First-principles data

crystal & case & functional & remark & energy relative to the wurtzite phase [meV per formula unit] \\
\hline
layered hexagonal (held flat) GaN with Y on 16.7% of the cation sites & stress-free, one quasi-random Ga40Y8N48 cell & DFT (LDA) & not checked against measurements & 344.3 \\
rock salt Al0.75Sc0.25N with La on 8.33% of the cation sites & stress-free, one quasi-random Al32Sc12La4N48 cell & HSE06 on r2SCAN+rVV10 geometries & the same calculation in r2SCAN+rVV10 missed its lab check & 290.3 \\
Al0.67Sc0.33N in the NaCl (B1) structure containing 2.08% boron on the metal sites & fully relaxed, single Al31Sc16BN48 SQS & DFT (LDA) & the same calculation in r2SCAN+rVV10 missed its lab check & 17.0 \\
La-substituted GaN in the layered hexagonal phase, kept flat, with La at 25% cation-site occupancy & fully relaxed, single Ga36La12N48 SQS & HSE06 on r2SCAN+rVV10 geometries & not checked against measurements & 372.6 \\
AlN in the NaCl (B1) structure containing 33.3% scandium on the metal sites & fully relaxed, single Al32Sc16N48 SQS & r2SCAN+rVV10 & this method missed its lab check & 47.9 \\
Zn-V co-doped h-BN-like AlN (8.33% Zn, 4.17% V of cation sites), constrained to be planar & fully relaxed, single Al42Zn4V2N48 SQS & HSE06 on r2SCAN+rVV10 geometries & not checked against measurements & 214.1 \\
zinc blende ZnO co-doped with 16.7% Li and 16.7% B on the cation sites & fully relaxed, single Zn32Li8B8O48 SQS & HSE06 on r2SCAN+rVV10 geometries & not checked against measurements & 3.8 \\
h-BN-like bulk Al0.75Sc0.25N (layers kept flat) with 18.8% of the cations replaced by Be and 6.25% of the N atoms removed for charge compensation & fully relaxed, single Al27Sc12Be9N45 SQS & DFT (LDA) & not checked against measurements & 46.4 \\
Gd-substituted GaN in the layered hexagonal phase, kept flat, with Gd at 16.7% cation-site occupancy & fully relaxed, single Ga40Gd8N48 SQS & DFT (r2SCAN) & not checked against measurements & 380.6 \\
zinc-blende Al0.75Sc0.25N doped with 12.5% Be on the cation sublattice and compensated by 4.17% vacancies on the N sublattice & fully relaxed, single Al30Sc12Be6N46 SQS & DFT (LDA) & not checked against measurements & 80.6 \\
Zn-doped rocksalt GaN with 12.5% cation substitution and charge-compensating vacancies on 4.17% of the nitrogen sites & fully relaxed, single Ga42Zn6N46 SQS & DFT-PBEsol & the same calculation in r2SCAN+rVV10 missed its lab check & 726.1 \\
Nd-substituted AlN in the layered hexagonal phase, kept flat, with Nd at 8.33% cation-site occupancy & fully relaxed, single Al44Nd4N48 SQS & DFT (r2SCAN) & not checked against measurements & 269.0 \\
Mg-Ti co-doped h-BN-like GaN (8.33% Mg, 8.33% Ti of cation sites), constrained to be planar & fully relaxed, single Ga40Mg4Ti4N48 SQS & DFT (r2SCAN) & not checked against measurements & 359.5 \\
B3-type ZnO with Ca at 33.3% cation-site occupancy & fully relaxed, single Zn32Ca16O48 SQS & DFT (r2SCAN) & not checked against measurements & 43.6 \\
B3-type AlN with Dy at 16.7% cation-site occupancy & fully relaxed, single Al40Dy8N48 SQS & DFT (r2SCAN) & not checked against measurements & 76.7 \\
Mg-V co-doped h-BN-like AlN (33.3% Mg, 16.7% V of cation sites), constrained to be planar & fully relaxed, single Al24Mg16V8N48 SQS & DFT (LDA) & not checked against measurements & -6.2 \\
h-BN-like bulk GaN (layers kept flat) with 6.25% of the cations replaced by Mg and 2.08% of the N atoms removed for charge compensation & fully relaxed, single Ga45Mg3N47 SQS & DFT-PBEsol & not checked against measurements & 400.8 \\
rock salt Al0.67Sc0.33N with Be on 6.25% of the cation sites and compensating vacancies on 2.08% of the N sites & stress-free, one quasi-random Al29Sc16Be3N47 cell & DFT-PBEsol & the same calculation in r2SCAN+rVV10 missed its lab check & 38.0 \\
zinc blende GaN doped with Si on 6.25% of cation sites, charge-compensated by cation vacancies on 2.08% of cation sites & fully relaxed, single Ga44Si3N48 SQS & HSE06 on r2SCAN+rVV10 geometries & not checked against measurements & 25.3 \\
GaN in the NaCl (B1) structure containing 4.17% erbium on the metal sites & fully relaxed, single Ga46Er2N48 SQS & DFT (r2SCAN) & the same calculation in r2SCAN+rVV10 missed its lab check & 876.6 \\
layered hexagonal (held flat) Zn0.67Mg0.33O with uncompensated vacancies on 2.08% of the O sites & fully relaxed, single Zn32Mg16O47 SQS & DFT-PBEsol & not checked against measurements & 57.3 \\
layered hexagonal (held flat) AlN with La on 4.17% of the cation sites & stress-free, one quasi-random Al46La2N48 cell & r2SCAN+rVV10 & not checked against measurements & 268.0 \\
AlN in the NaCl (B1) structure containing 16.7% calcium and 8.33% vanadium on the metal sites & fully relaxed, single Al36Ca8V4N48 SQS & DFT (LDA) & the same calculation in r2SCAN+rVV10 missed its lab check & 178.9 \\
AlN in the NaCl (B1) structure containing 16.7% zinc and 8.33% vanadium on the metal sites & fully relaxed, single Al36Zn8V4N48 SQS & DFT (r2SCAN) & the same calculation in r2SCAN+rVV10 missed its lab check & 395.6 \\